Computed values

| Compound | Case | Theory | Remark | Result |
|---|---|---|---|---|
| gaseous InF2 | name: indium difluoride | binary-encounter-Bethe (BEB) theory on Hartree-Fock orbitals with an ωB97M-V threshold | this method missed its lab check | maximum total EI cross section 5.59 Å² |
| gaseous CH2=CMeCOOMe | name: methyl methacrylate | binary-encounter-Bethe (BEB) theory on G0W0 levels//ωB97X-D3(BJ) | this method missed its lab check | maximum total EI cross section 15.6 Å² |
| gaseous VOBr3 | name: tribromooxovanadium | binary-encounter-Bethe (BEB) theory on G0W0 levels//ωB97X-D3(BJ) | not checked against measurements | maximum total EI cross section 16.9 Å²; peak position of the electron-impact ionization cross section 68 eV |
| gaseous PCl2(SMe) | name: dichloro(methanethiolato)phosphine | binary-encounter-Bethe (BEB) theory on Hartree-Fock orbitals with an ωB97M-V threshold | this method missed its lab check | maximum total EI cross section 15.7 Å² |
| gaseous MgH(OEt) | name: ethoxohydridomagnesium | binary-encounter-Bethe (BEB) theory on G0W0 levels//ωB97X-D3(BJ) | this method missed its lab check | maximum total EI cross section 11.3 Å² |
| gaseous SeOBr | name: bromooxoselenium | binary-encounter-Bethe (BEB) theory on G0W0 levels//ωB97X-D3(BJ) | this method missed its lab check | maximum total EI cross section 9.42 Å² |
| gaseous TiCpF3 | name: (cyclopentadienyl)trifluorotitanium | binary-encounter-Bethe (BEB) theory on G0W0 levels//ωB97X-D3(BJ) | not checked against measurements | maximum total EI cross section 17.5 Å²; peak position of the electron-impact ionization cross section 90 eV |
| gaseous AlMe2(OSiH3) | name: dimethyl(siloxo)aluminium | binary-encounter-Bethe (BEB) theory on G0W0 levels//ωB97X-D3(BJ) | this method missed its lab check | maximum total EI cross section 15.2 Å² |
| gaseous C2F3Cl | name: chlorotrifluoroethylene | binary-encounter-Bethe (BEB) theory on G0W0 levels//ωB97X-D3(BJ) | this method missed its lab check | maximum total EI cross section 9.69 Å² |
| gaseous Ir(Me-amd)(cod) | name: (1,5-cyclooctadiene)(N,N'-dimethylacetamidinato)iridium | binary-encounter-Bethe (BEB) theory on G0W0 levels//ωB97X-D3(BJ) | not checked against measurements | maximum total EI cross section 48.1 Å²; peak position of the electron-impact ionization cross section 70 eV |
| gaseous YOBr | name: bromooxoyttrium | binary-encounter-Bethe (BEB) theory on G0W0 levels//ωB97X-D3(BJ) | not checked against measurements | maximum total EI cross section 11.7 Å²; peak position of the electron-impact ionization cross section 67 eV |
| gaseous TiMeCl | name: chloro(methyl)titanium | binary-encounter-Bethe (BEB) theory on G0W0 levels//ωB97X-D3(BJ) | not checked against measurements | maximum total EI cross section 11.5 Å²; peak position of the electron-impact ionization cross section 68 eV |
| gaseous FeCp2 | name: bis(cyclopentadienyl)iron | binary-encounter-Bethe (BEB) theory on Hartree-Fock orbitals with an ωB97M-V threshold | not checked against measurements; its ionization threshold is unsure | maximum total EI cross section 25.6 Å²; peak position of the electron-impact ionization cross section 78 eV |
| gaseous ReI4 | name: rhenium tetraiodide | binary-encounter-Bethe (BEB) theory on G0W0 levels//ωB97X-D3(BJ) | not checked against measurements | maximum total EI cross section 28.5 Å²; peak position of the electron-impact ionization cross section 54 eV |
| gaseous SiF2Br | name: bromodifluorosilyl radical | binary-encounter-Bethe (BEB) theory on Hartree-Fock orbitals with an ωB97M-V threshold | this method missed its lab check | maximum total EI cross section 7.79 Å² |
| gaseous Hf(NMe2)3(OiPr) | name: tris(dimethylamido)(isopropoxo)hafnium | binary-encounter-Bethe (BEB) theory on G0W0 levels//ωB97X-D3(BJ) | not checked against measurements | maximum total EI cross section 42.4 Å²; peak position of the electron-impact ionization cross section 74 eV |
| gaseous MgBr(NH2) | name: amidobromomagnesium | binary-encounter-Bethe (BEB) theory on G0W0 levels//ωB97X-D3(BJ) | this method missed its lab check | maximum total EI cross section 10.2 Å² |
| gaseous 1,4-C6H4F2 | name: 1,4-difluorobenzene | binary-encounter-Bethe (BEB) theory on G0W0 levels//ωB97X-D3(BJ) | this method missed its lab check | maximum total EI cross section 14.5 Å² |
| gaseous Zr(SiMe3)Cl3 | name: trichloro(trimethylsilyl)zirconium | binary-encounter-Bethe (BEB) theory on G0W0 levels//ωB97X-D3(BJ) | not checked against measurements | maximum total EI cross section 28.1 Å²; peak position of the electron-impact ionization cross section 68 eV |
| gaseous Ge(SiH3) | name: (silyl)germanium | binary-encounter-Bethe (BEB) theory on Hartree-Fock orbitals with an ωB97M-V threshold | this method missed its lab check | maximum total EI cross section 9.23 Å² |
| gaseous SbCl2(SH) | name: dichloro(sulfanyl)antimony | binary-encounter-Bethe (BEB) theory on G0W0 levels//ωB97X-D3(BJ) | this method missed its lab check | maximum total EI cross section 15.6 Å² |
| gaseous SiMe3(SMe) | name: (methanethiolato)trimethylsilane | binary-encounter-Bethe (BEB) theory on G0W0 levels//ωB97X-D3(BJ) | this method missed its lab check | maximum total EI cross section 20.5 Å² |
| gaseous ZnH(OtBu) | name: (tert-butoxo)hydridozinc | binary-encounter-Bethe (BEB) theory on G0W0 levels//ωB97X-D3(BJ) | this method missed its lab check | maximum total EI cross section 16.5 Å² |
| gaseous AsOI | name: iodooxoarsenic | binary-encounter-Bethe (BEB) theory on Hartree-Fock orbitals with an ωB97M-V threshold | this method missed its lab check | maximum total EI cross section 9.68 Å² |
| gaseous CFI3 | name: fluorotriiodomethane | binary-encounter-Bethe (BEB) theory on G0W0 levels//ωB97X-D3(BJ) | this method missed its lab check | maximum total EI cross section 18.7 Å² |
| gaseous GaH2(OMe) | name: dihydrido(methoxo)gallium | binary-encounter-Bethe (BEB) theory on G0W0 levels//ωB97X-D3(BJ) | this method missed its lab check | maximum total EI cross section 8.75 Å² |
| gaseous TeEtCl | name: chloro(ethyl)tellurium | binary-encounter-Bethe (BEB) theory on Hartree-Fock orbitals with an ωB97M-V threshold | this method missed its lab check | maximum total EI cross section 13.7 Å² |
| gaseous CF3CH2I | name: 1,1,1-trifluoro-2-iodoethane | binary-encounter-Bethe (BEB) theory on G0W0 levels//ωB97X-D3(BJ) | this method missed its lab check | maximum total EI cross section 12.1 Å² |
| gaseous Mg(OMe) | name: methoxomagnesium | binary-encounter-Bethe (BEB) theory on Hartree-Fock orbitals with an ωB97M-V threshold | this method missed its lab check | maximum total EI cross section 7.70 Å² |
| gaseous SnMe2F | name: fluorodimethyltin | binary-encounter-Bethe (BEB) theory on G0W0 levels//ωB97X-D3(BJ) | this method missed its lab check | maximum total EI cross section 11.5 Å² |
| gaseous PFCl | name: chlorofluorophosphorus | binary-encounter-Bethe (BEB) theory on G0W0 levels//ωB97X-D3(BJ) | this method missed its lab check | maximum total EI cross section 7.57 Å² |
| gaseous PPhCl2 | name: dichloro(phenyl)phosphine | binary-encounter-Bethe (BEB) theory on G0W0 levels//ωB97X-D3(BJ) | this method missed its lab check | maximum total EI cross section 24.0 Å² |